DFT results

We ran PBEsol+DMFT on Ti₃ZnAlIn (I4/mmm, #139) and found that its theoretical band gap is 0.00 eV.

We ran HSE06+D3(BJ) on HfZrSnSe6 (P312) (-1% biaxial strain in the (0001) plane) and found that its V/N is 24.0 Å³ per atom.

We ran r²SCAN on ordered Sn₀.₅Ge₀.₅ (C2/m, #12) (P = 8 GPa) and found that its lowest ω_opt(Γ) (< 0 if imaginary) is 33.76 cm-1.

We ran PET-OMAD-S (machine-learned potential) on ZrSn₂CuN (P4/mmm, #123) and found that its V/N is 18.7 Å³ per atom.